DFT results

When Sc4CuAuC2 (P-6m2) is calculated with r²SCAN, the volume is 16 Å³/atom.

When SrAcNiO4 (#107) is calculated with r²SCAN+U, the volume is 14 Å³/atom.

We ran r²SCAN+U+rVV10 on Cu5MnBr12 (C2/m) and found that its volume is 25 Å³/atom.

We ran r²SCAN on YPd2Sn2 (#139) and found that its volume is 22 Å³/atom.